Computed values

Phosphorus substituting for nitrogen (next to 4 Hf, 1 Mo and 1 Ti) in Hf2TiMoN2 (Amm2, no. 38) (1 in every 8 substituted) was studied in DFT (PBEsol), where its density of states within about 0.4 eV of the Fermi energy equals 0.588 states/eV per atom.

Lead substituting for aluminum (11-fold site) in Pt2Al3 (P-3m1, no. 164) (1 in every 27 substituted) was studied in rev-vdW-DF2, where its density of states within about 0.4 eV of the Fermi energy equals 0.188 states/eV per atom.